Computed values

1. ScInAl2N4 [I-4]: PET-OMAD-S (machine-learned potential) energy of formation -1.14 eV per atom
2. NbTaLu$_{2}$O$_{8}$ [P2, #3]: GGA-PBEsol energy of formation -3.28 eV per atom
3. PdPtFeMn [Pmmm, #47]: SevenNet-l3i5 (machine-learned potential) energy of formation -0.21 eV per atom
4. Ni$_{6}$ZrHf [P-6m2, #187]: rSCAN (remark: doubtful: it includes the strain energy of another functional's geometry) energy of formation -0.48 eV per atom
5. Co$_{3}$CsF$_{10}$ [Pma2, #28]: PBE+U energy of formation -2.29 eV per atom
6. InScO3 [R32]: GGA-PBEsol energy of formation -2.62 eV per atom
7. MoHfAg$_{2}$F$_{12}$ [Cmmm, #65]: DFT-LDA (remark: doubtful: it includes the strain energy of another functional's geometry) energy of formation -2.61 eV per atom
8. HfZrW4 [F-43m]: GGA-PBE energy of formation -0.16 eV per atom